{"formula": "ZrV2Ru3(110) surface", "sg": "P4/mmm", "case": "4.2 Å film", "xc": "mBEEF", "electron work function [eV]": 4.36}
{"formula": "Ba2Zn", "case": "slab model of the (110) surface, about 12 Å thick, with Hf for the outermost Ba", "xc": "DFT (LDA)", "electron work function [eV]": 3.84}
{"formula": "NbW4S10", "sg": "Cm", "case": "sheet, 1 layer", "xc": "DFT-r2SCAN", "electron work function [eV]": 5.89}
{"formula": "Co3Zn(110) surface", "sg": "P4/mmm", "case": "3.6 Å film", "xc": "DFT (LDA)", "electron work function [eV]": 4.86}
{"formula": "PtNiCu3(010) surface", "sg": "Imm2", "case": "3.5 Å film", "xc": "DFT-HSE06", "remark": "doubtful", "electron work function [eV]": 4.46}
{"formula": "CaNi2In2(001) surface", "sg": "C2/m", "case": "9.7 Å film", "xc": "DFT-r2SCAN", "electron work function [eV]": 4.07}
{"formula": "Ca2MgRh3", "case": "slab model of the (10-10) surface, about 10 Å thick (on the ordered crystal's own axes), with Sr for the outermost Ca", "xc": "DFT-PBEsol", "electron work function [eV]": 2.60}
{"formula": "NbRu3Co2Al4(110) surface", "sg": "P4mm", "case": "6.4 Å film", "xc": "DFT-PBEsol", "electron work function [eV]": 4.78}
{"formula": "Sc6MnAs2(10-10) surface", "sg": "P-62m", "case": "6.2 Å film", "xc": "DFT (LDA)", "electron work function [eV]": 3.18}
{"formula": "PuTe", "sg": "Fm-3m", "case": "(110) surface, 4.3 Å film", "xc": "PBEsol+SOC", "electron work function [eV]": 3.32}
{"formula": "Hf4NbC5(100) surface", "sg": "I4/m", "case": "14.5 Å film", "xc": "DFT-PBEsol", "electron work function [eV]": 3.68}
{"formula": "TiCo2Al", "case": "slab model of the (100) surface, about 9 Å thick (on the ordered crystal's own axes)", "xc": "DFT-r2SCAN", "remark": "doubtful: the cells may be in different spin or electronic states, so their differences needn't come from the stated change", "electron work function [eV]": 4.43}
{"formula": "CaRuP", "case": "slab model of the (100) surface, about 12 Å thick (on the ordered crystal's own axes), with La for the outermost Ca", "xc": "DFT-PBEsol", "electron work function [eV]": 2.88}
{"formula": "Mg5Au3(101) surface", "sg": "I4/mcm", "case": "11.9 Å film", "xc": "DFT-HSE06", "electron work function [eV]": 3.83}
{"formula": "AgAl6(101) surface", "sg": "I4/mmm", "case": "8.6 Å film", "xc": "r2SCAN+D4", "electron work function [eV]": 3.92}
{"formula": "Sc4Ru3Si(110) surface", "sg": "P4/mmm", "case": "9.1 Å film", "xc": "r2SCAN+SOC", "electron work function [eV]": 4.15}